Calculated properties

MS-PBEl predicts that CrMn₂Co (Fm-3m) (remark: doubtful) has a formation energy per atom of -0.2 eV per atom.
MACE-MPA-0 (machine-learned potential) predicts that Y₄CuZn (P4/mmm) has a mean atomic volume of 26 Å³ per atom.
PBEsol+SOC gives Nb3TiSi2Sn2 (P3m1) a mean density of states in a window of roughly ±0.2 eV centred on EF of 0.440 states/eV per atom.
GW (G0W0 from HSE06) predicts that HfSeHBr (R3m) has a theoretical Eg of 3.2 eV.
SCAN gives B1 strontium monoxide (+3% (110) biaxial strain, out-of-plane dimension fixed) an energy difference ΔE with respect to the unstrained lattice of 20.47 meV per atom and a mean in-plane stress (negative in compression) of 6.027 GPa.
DFT (PBEsol) gives MnMo (P4/nmm) (remark: not the ground state) a net spin moment of 0.6 μB/atom.
r2SCAN meta-GGA gives Au₂GaAsSe₄ (I-4) (remark: doubtful: two programs disagree under PBEsol) a directionally averaged hole effective mass (harmonic mean) of 1.087 m_e.
BLYP gives Sr4In2P (I41/amd) (remark: doubtful: it includes the strain energy of another functional's geometry) a formation energy per atom of -0.7 eV per atom.